With RPBE at r2SCAN's lattice, we obtain for B on Si's site next to interstitial Cr in diamond cubic Si (Fd-3m) (charge +1, Cs but nearly C3v symmetry) a mean B–Si distance over 3 neighbors of the defect B atom in a 64-site cell with one k-point of 2.123 angstrom.